DFT results

[HSE] Be2 F5 Rb1 (P31m): calculated bandgap energy = 9.2 eV
[HSE] Au1 Cl1 N2 Sr4 (P2/m): calculated bandgap energy = 1.6 eV
[r²SCAN] Li2 N2 Ta1 (P3̄m1): calculated bandgap energy = 0.0 eV
[PBE0] rock-salt cesium fluoride: calculated bandgap energy = 7.9 eV [measured: band gap 10.0 eV]